First-principles data

Within r2SCAN meta-GGA, Sr3In11 (Immm, No. 71) is found to have a D_calc of 6.36 g/cm^3, an energy above the convex hull of competing phases of 7 meV per atom, a cohesive energy Ec of 2.69 eV atom⁻¹ and a N(EF) of 0.38 per eV per atom.

Bi2SnO5 (Pnma, No. 62) was studied in r²SCAN+rVV10, where its D_calc equals 8.57 g/cm^3, its energy above the convex hull of competing phases equals 90 meV per atom and its cohesive energy Ec equals 4.36 eV atom⁻¹.

Within DFT (PBEsol), Ca4Cu (Cmcm, No. 63) is found to have a D_calc of 2.22 g/cm^3, an energy above the convex hull of competing phases of 10 meV per atom and a N(EF) of 0.75 per eV per atom.

Sc3AlSi2 (Cmcm, No. 63) was studied in r2SCAN meta-GGA, where its D_calc equals 3.17 g/cm^3, its energy above the convex hull of competing phases equals 31 meV per atom, its cohesive energy Ec equals 4.90 eV atom⁻¹ and its N(EF) equals 0.55 per eV per atom.